Simulation summary

r²SCAN+rVV10 run on BaSeS2 (space group P-421m, #113), temperature: 300 K finished: 100 × F_cubic/F_harmonic at classical thermal displacements = 21, four-phonon share of heat-carrying phonon scattering in per cent = 6, tunnelling contribution as a percentage of thermal conductivity = 4
r2SCAN run on tetragonal MoNd2O6 (space group I41/acd, #142), temperature: 300 K finished: 100 × F_cubic/F_harmonic at classical thermal displacements = 14, four-phonon share of heat-carrying phonon scattering in per cent = 6, tunnelling contribution as a percentage of thermal conductivity = 18
r2SCAN run on Pd2Y2O5 (space group P42/m, #84), temperature: 600 K finished: 100 × F_cubic/F_harmonic at classical thermal displacements = 22, four-phonon share of heat-carrying phonon scattering in per cent = 16, tunnelling contribution as a percentage of thermal conductivity = 16
r2SCAN run on CrBeLa3S7 (space group P63, #173), temperature: 300 K finished: 100 × F_cubic/F_harmonic at classical thermal displacements = 18, four-phonon share of heat-carrying phonon scattering in per cent = 4, tunnelling contribution as a percentage of thermal conductivity = 9
r2SCAN run on MgLa6Ge2S14 (space group P3, #143), temperature: 600 K finished: 100 × F_cubic/F_harmonic at classical thermal displacements = 24, four-phonon share of heat-carrying phonon scattering in per cent = 6, tunnelling contribution as a percentage of thermal conductivity = 23
r2SCAN run on In2CaP2 (space group P63/mmc, #194), temperature: 300 K finished: 100 × F_cubic/F_harmonic at classical thermal displacements = 19, four-phonon share of heat-carrying phonon scattering in per cent = 5, tunnelling contribution as a percentage of thermal conductivity = 2
r2SCAN run on KBe2(BO3)F2 (space group R32), at 300 K finished: 100 × F_cubic/F_harmonic at classical thermal displacements = 14, four-phonon share of heat-carrying phonon scattering in per cent = 24, tunnelling contribution as a percentage of thermal conductivity = 12
r2SCAN run on Mg2BaO3 (space group Immm, #71), temperature: 600 K finished: 100 × F_cubic/F_harmonic at classical thermal displacements = 21, four-phonon share of heat-carrying phonon scattering in per cent = 14, tunnelling contribution as a percentage of thermal conductivity = 12
r²SCAN+rVV10 run on Ga2S3 (space group I41md, #109), temperature: 300 K finished: 100 × F_cubic/F_harmonic at classical thermal displacements = 18, four-phonon share of heat-carrying phonon scattering in per cent = 21, tunnelling contribution as a percentage of thermal conductivity = 2
r²SCAN+rVV10 run on AcHICl (space group R3m, #160), temperature: 600 K finished: 100 × F_cubic/F_harmonic at classical thermal displacements = 28, four-phonon share of heat-carrying phonon scattering in per cent = 15, tunnelling contribution as a percentage of thermal conductivity = 3
r2SCAN run on Ga4SiO8 (space group C2/m, #12), temperature: 600 K finished: 100 × F_cubic/F_harmonic at classical thermal displacements = 18, four-phonon share of heat-carrying phonon scattering in per cent = 11, tunnelling contribution as a percentage of thermal conductivity = 14
r2SCAN run on Pd2RbO3 (space group R-3m, #166), temperature: 300 K finished: 100 × F_cubic/F_harmonic at classical thermal displacements = 16, four-phonon share of heat-carrying phonon scattering in per cent = 9, tunnelling contribution as a percentage of thermal conductivity = 4